Compound, Space group, Case, Theory, Average volume per atom [Å^3/atom]
Cu2GeS3, Imm2, -0.75% uniaxial strain along [010], r²SCAN+SOC, 18.2
SnGe7Si4, #1, biaxially strained by -1.6% in the (001) plane, MACE-MPA-0 (machine-learned potential), 22.6